Calculated properties

When Mg3NbIr4 (I4/mmm) is calculated with mBEEF, the density of states within about 0.4 eV of the Fermi level is 0.260 states/eV per atom. We ran PBEsol on Sc2Pd4ZnIn (C2/m) (C2/m order) and found that its density of states within about 0.4 eV of the Fermi level is 0.548 states/eV per atom and its energy relative to the R-3m order is -2.505 meV/atom. We ran PBEsol on MnNi5Ga6 (Immm) (+2% biaxial strain in the (001) plane, other dimensions held) (remark: not the ground state) and found that its density of states within about 0.4 eV of the Fermi level is 0.582 states/eV per atom, its spin polarisation near the Fermi level is -6.93 %, its largest spin moment on one atom is 2.197 μB, its energy relative to the unstrained cell is 9.878 meV/atom and its mean in-plane stress, positive in tension is 6.311 GPa. We ran r2SCAN on TiNiAl6 (C2) (-2.4% uniaxial strain along [100]) and found that its density of states within about 0.4 eV of the Fermi level is 0.372 states/eV per atom, its energy relative to the unstrained cell is 4.671 meV/atom and its uniaxial stress, positive in tension is -4.338 GPa.